First-principles data

r²SCAN predicts that an O atom (bonded to 1 In and 3 Zn; 3.68 Å from the defect) at interstitial H (charge -1; as a hydroxyl; nearest metals In at 2.5 Å, In at 2.6 Å, Zn at 2.6 Å, Zn at 2.8 Å and In at 2.9 Å) in amorphous In-Ga-Zn oxide (In:Ga:Zn = 1:1:2) (remark: such values missed their lab check; a learned potential made the glass; metals trap two of the electrons, and in HSE06 such forms are almost never as stable as charge +1) has a ¹⁷O QCC (C_Q) of 4.63 MHz and an EFG tensor asymmetry of 0.21.
r²SCAN gives an O atom (bonded to 1 In, 1 Ga and 1 Zn; 3.53 Å from the defect) at an O vacancy holding two H (charge 0; as two H on metals; the missing O was bonded to 2 Ga and 1 Zn; nearest metals Ga at 1.9 Å, Zn at 2.1 Å, Ga at 2.5 Å, Ga at 3.1 Å and Zn at 3.4 Å) in a-InGaZnO4 (remark: such values missed their lab check; a learned potential made the glass) a ¹⁷O QCC (C_Q) of 5.21 MHz and an EFG tensor asymmetry of 0.74.
LAK on r2SCAN geometries gives an O atom (bonded to 2 In and 2 Zn at 1.95 to 2.32 Å) in amorphous In-Ga-Zn oxide (In:Ga:Zn = 4:2:3) (defect-free, quenched sample 5) (remark: such values missed their lab check; a learned potential made the glass) a ¹⁷O QCC (C_Q) of 1.69 MHz.
r²SCAN predicts that an O atom (bonded to 2 In and 2 Zn; 2.72 Å from the defect) at an O vacancy holding two H (charge +2; as one H on metal and a hydroxyl; the missing O was bonded to 1 In and 3 Zn; nearest metals Zn at 1.9 Å, Zn at 2.0 Å, Zn at 2.4 Å, In at 2.6 Å and Ga at 3.1 Å) in amorphous mixed oxide of indium, gallium and zinc in the atomic proportions 1:1:4 (remark: such values missed their lab check; a learned potential made the glass) has a ¹⁷O QCC (C_Q) of 2.16 MHz and an EFG tensor asymmetry of 0.53.
r²SCAN predicts that an O atom (bonded to 1 In, 1 Ga and 2 Zn; 2.81 Å from the defect) at interstitial H (charge -1; as H on metal; nearest metals In at 1.8 Å, Ga at 2.6 Å, Zn at 2.7 Å, Zn at 2.7 Å and In at 2.7 Å) in amorphous mixed oxide of indium, gallium and zinc in the atomic proportions 2:1:1 (remark: such values missed their lab check; a learned potential made the glass; usually not the lowest form at this charge; includes a lasting rearrangement of the glass) has a ¹⁷O QCC (C_Q) of 1.95 MHz and an EFG tensor asymmetry of 0.79.
r²SCAN gives an O atom (bonded to 1 Ga and 2 Zn at 1.82 to 2.06 Å) in amorphous In-Ga-Zn oxide (In:Ga:Zn = 1:3:2) (defect-free, quenched sample 1) (remark: such values missed their lab check; a learned potential made the glass) a ¹⁷O QCC (C_Q) of 5.62 MHz and an EFG tensor asymmetry of 0.88.
LAK on r2SCAN geometries predicts that an O atom (bonded to 2 In and 1 Ga at 1.83 to 2.14 Å) in amorphous mixed oxide of indium, gallium and zinc in the atomic proportions 3:2:1 (non-defective cell, melt-quench realization 1) (remark: such values missed their lab check; a learned potential made the glass) has a ¹⁷O QCC (C_Q) of 4.46 MHz.
r²SCAN predicts that an O atom (bonded to 2 In and 2 Zn; 3.51 Å from the defect) at interstitial H (charge -1; as a hydroxyl; nearest metals Zn at 2.3 Å, Zn at 2.4 Å, Zn at 2.5 Å, Zn at 2.7 Å and Zn at 2.9 Å) in amorphous InZnO_x (In/Zn = 1/3) (remark: such values missed their lab check; a learned potential made the glass; it may ionize in a larger cell; metals trap two of the electrons, and in HSE06 such forms are almost never as stable as charge +1; includes a lasting rearrangement of the glass) has a ¹⁷O QCC (C_Q) of 1.74 MHz and an EFG tensor asymmetry of 0.80.
HSE06 on r2SCAN geometries gives an O atom (bonded to 4 Zn; 3.87 Å from the defect) at interstitial H (charge +1; as a hydroxyl; nearest metals Zn at 2.4 Å, Zn at 2.4 Å, Zn at 2.4 Å, Zn at 2.5 Å and Zn at 2.5 Å) in amorphous InZnO_x (In/Zn = 1/5) (remark: such values missed their lab check; a learned potential made the glass) a ¹⁷O QCC (C_Q) of 2.74 MHz.
r²SCAN gives an O atom (bonded to 2 In and 2 Zn at 1.95 to 2.40 Å) in amorphous mixed oxide of indium, gallium and zinc in the atomic proportions 5:1:6 (non-defective cell, melt-quench realization 1) (remark: such values missed their lab check; a learned potential made the glass) a ¹⁷O QCC (C_Q) of 4.19 MHz and an EFG tensor asymmetry of 0.64.
LAK on r2SCAN geometries gives an O atom (bonded to 1 Ga and 3 Zn; 3.26 Å from the defect) at an O vacancy (charge +2; the missing O was bonded to 1 In, 2 Ga and 1 Zn; nearest metals Ga at 1.9 Å, Ga at 2.2 Å, Zn at 2.3 Å, In at 2.7 Å and Ga at 3.0 Å) in amorphous mixed oxide of indium, gallium and zinc in the atomic proportions 2:3:1 (remark: such values missed their lab check; a learned potential made the glass) a ¹⁷O QCC (C_Q) of -1.60 MHz.
HSE06 on r2SCAN geometries gives an O atom (neighbours Zn at 1.96 Å (which has 4 O), Zn at 2.03 Å (4 O), In at 2.22 Å (4 O), In at 2.23 Å (5 O); 2.38 Å from the defect) at interstitial H (charge -1; as H on metal; nearest metals In at 1.9 Å, In at 2.0 Å, In at 2.7 Å, Zn at 2.9 Å and In at 3.2 Å) in amorphous mixed oxide of indium, gallium and zinc in the atomic proportions 3:1:1 (remark: such values missed their lab check; a learned potential made the glass; usually not the lowest form at this charge; includes a lasting rearrangement of the glass) a ¹⁷O QCC (C_Q) of -3.01 MHz and an EFG tensor asymmetry of 0.50.
HSE06 on r2SCAN geometries predicts that an O atom (bonded to 3 In; 3.04 Å from the defect) at an O vacancy holding one H (charge -1; as H on metal; the missing O was bonded to 4 In; nearest metals In at 1.7 Å, In at 1.9 Å, In at 2.2 Å, In at 3.1 Å and In at 3.7 Å) in amorphous mixed oxide of indium, gallium and zinc in the atomic proportions 10:1:1 (remark: such values missed their lab check; a learned potential made the glass; it may ionize in a larger cell; metals trap two of the electrons, and in HSE06 such forms are almost never as stable as charge +1) has a ¹⁷O QCC (C_Q) of -4.38 MHz.
HSE06 on r2SCAN geometries gives an O atom (bonded to 4 In; 2.72 Å from the defect) at an O vacancy holding one H (charge -1; as H on metal; the missing O was bonded to 3 In and 1 Zn; nearest metals Zn at 1.6 Å, In at 2.1 Å, In at 2.2 Å, In at 3.6 Å and In at 3.7 Å) in amorphous mixed oxide of indium, gallium and zinc in the atomic proportions 4:1:1 (remark: such values missed their lab check; a learned potential made the glass; it may ionize in a larger cell; metals trap two of the electrons, and in HSE06 such forms are almost never as stable as charge +1; includes a lasting rearrangement of the glass) a ¹⁷O QCC (C_Q) of 1.86 MHz.
LAK on r2SCAN geometries gives an O atom (bonded to 1 In and 3 Zn; 3.57 Å from the defect) at an O vacancy holding one H (charge +1; as H on metal; the missing O was bonded to 1 In and 2 Zn; nearest metals In at 1.8 Å, Zn at 2.1 Å, Zn at 2.7 Å, In at 3.6 Å and In at 3.6 Å) in amorphous InZnO_x (In/Zn = 5/1) (remark: such values missed their lab check; a learned potential made the glass) a ¹⁷O QCC (C_Q) of -2.77 MHz.
HSE06 on r2SCAN geometries predicts that an O atom (bonded to 1 In and 2 Ga; 2.40 Å from the defect) at interstitial H (charge +1; as a hydroxyl; nearest metals Ga at 2.4 Å, In at 2.6 Å, In at 2.7 Å, In at 3.0 Å and Ga at 3.3 Å) in amorphous mixed oxide of indium, gallium and zinc in the atomic proportions 2:2:1 (remark: such values missed their lab check; a learned potential made the glass; includes a lasting rearrangement of the glass) has a ¹⁷O QCC (C_Q) of 5.69 MHz.
r²SCAN gives an O atom (bonded to 1 In and 2 Ga; 3.69 Å from the defect) at interstitial H (charge -1; as a hydroxyl; nearest metals Ga at 2.4 Å, Ga at 2.5 Å, Ga at 2.9 Å, In at 3.1 Å and Ga at 3.3 Å) in amorphous mixed oxide of indium, gallium and zinc in the atomic proportions 1:4:1 (remark: such values missed their lab check; a learned potential made the glass; metals trap two of the electrons, and in HSE06 such forms are almost never as stable as charge +1) a ¹⁷O QCC (C_Q) of 5.38 MHz and an EFG tensor asymmetry of 0.21.
LAK on r2SCAN geometries gives an O atom (bonded to 2 Ga and 1 Zn; 2.88 Å from the defect) at an O vacancy holding one H (charge +1; as H on metal; the missing O was bonded to 2 Ga and 2 Zn; nearest metals Ga at 1.8 Å, Zn at 2.1 Å, Ga at 2.4 Å, Zn at 2.6 Å and Ga at 3.4 Å) in amorphous Ga-Zn oxide (Ga:Zn = 2:1) (remark: such values missed their lab check; a learned potential made the glass) a ¹⁷O QCC (C_Q) of 5.48 MHz.
LAK on r2SCAN geometries predicts that an O atom (bonded to 1 In and 2 Ga; to 1 In and 3 Ga without the defect; 3.25 Å from the defect) at interstitial H (charge +1; as a hydroxyl; nearest metals Ga at 2.4 Å, In at 2.7 Å, Ga at 2.8 Å, In at 2.9 Å and In at 3.1 Å) in amorphous InGaO_x (In/Ga = 1/1) (remark: such values missed their lab check; a learned potential made the glass; includes a lasting rearrangement of the glass) has a ¹⁷O QCC (C_Q) of 3.64 MHz.
LAK on r2SCAN geometries gives an O atom (bonded to 3 In and 1 Ga at 1.93 to 2.30 Å) in amorphous InGaO_x (In/Ga = 3/1) (non-defective cell, melt-quench realization 1) (remark: such values missed their lab check; a learned potential made the glass) a ¹⁷O QCC (C_Q) of 2.52 MHz.
r²SCAN predicts that an O atom (bonded to 2 In and 2 Zn at 1.95 to 2.18 Å) in amorphous InZnO_x (In/Zn = 1/1) (non-defective cell, melt-quench realization 4) (remark: such values missed their lab check; a learned potential made the glass; the sign means little, as η is near 1) has a ¹⁷O QCC (C_Q) of -1.51 MHz and an EFG tensor asymmetry of 0.96.
r²SCAN predicts that an O atom (bonded to 4 In; 3.92 Å from the defect) at interstitial H (charge -1; as a hydroxyl; nearest metals In at 2.7 Å, In at 2.7 Å, In at 2.8 Å, In at 3.0 Å and In at 3.1 Å) in a-In2O3 (remark: such values missed their lab check; a learned potential made the glass; it may ionize in a larger cell; metals trap two of the electrons, and in HSE06 such forms are almost never as stable as charge +1) has a ¹⁷O QCC (C_Q) of 2.59 MHz and an EFG tensor asymmetry of 0.58.
r²SCAN gives an O atom (bonded to 4 Ga; 3.07 Å from the defect) at an O vacancy (charge 0; the missing O was bonded to 1 Ga and 2 Zn; nearest metals Ga at 1.4 Å, Zn at 1.6 Å, Zn at 2.2 Å, Ga at 3.1 Å and Ga at 3.5 Å) in amorphous GaZnO_x (Ga/Zn = 1/1) (remark: such values missed their lab check; a learned potential made the glass) a ¹⁷O QCC (C_Q) of 3.04 MHz and an EFG tensor asymmetry of 0.68.
r²SCAN gives an O atom (bonded to 1 In and 2 Ga; 3.10 Å from the defect) at interstitial H (charge -1; as a hydroxyl; nearest metals Ga at 2.3 Å, Ga at 2.4 Å, In at 2.6 Å, Ga at 2.8 Å and Ga at 3.0 Å) in amorphous InGaO_x (In/Ga = 1/5) (remark: such values missed their lab check; a learned potential made the glass; metals trap two of the electrons, and in HSE06 such forms are almost never as stable as charge +1) a ¹⁷O QCC (C_Q) of 4.69 MHz and an EFG tensor asymmetry of 0.43.
HSE06 on r2SCAN geometries gives an O atom (bonded to 2 In and 2 Zn; 3.20 Å from the defect) at an O vacancy (charge 0; the missing O was bonded to 1 In, 1 Ga and 2 Zn; nearest metals Ga at 1.7 Å, Zn at 1.8 Å, Zn at 1.9 Å, In at 2.6 Å and Ga at 3.3 Å) in amorphous In-Ga-Zn oxide (In:Ga:Zn = 3:1:2) (remark: such values missed their lab check; a learned potential made the glass) a ¹⁷O QCC (C_Q) of -1.82 MHz.
LAK on r2SCAN geometries predicts that an O atom (bonded to 2 Ga and 2 Zn at 1.88 to 2.05 Å) in amorphous mixed oxide of indium, gallium and zinc in the atomic proportions 1:3:6 (non-defective cell, melt-quench realization 4) (remark: such values missed their lab check; a learned potential made the glass) has a ¹⁷O QCC (C_Q) of 2.44 MHz.
HSE06 on r2SCAN geometries gives an O atom (bonded to 1 In and 2 Ga at 1.86 to 2.14 Å) in amorphous mixed oxide of indium, gallium and zinc in the atomic proportions 1:2:1 (non-defective cell, melt-quench realization 4) (remark: such values missed their lab check; a learned potential made the glass) a ¹⁷O QCC (C_Q) of 6.75 MHz.
HSE06 on r2SCAN geometries predicts that an O atom (bonded to 2 In and 2 Ga; 3.49 Å from the defect) at an O vacancy (charge +2; the missing O was bonded to 3 In and 1 Ga; nearest metals Ga at 2.1 Å, In at 2.4 Å, In at 2.6 Å, Ga at 3.2 Å and In at 3.3 Å) in amorphous InGaO_x (In/Ga = 2/1) (remark: such values missed their lab check; a learned potential made the glass) has a ¹⁷O QCC (C_Q) of 3.55 MHz.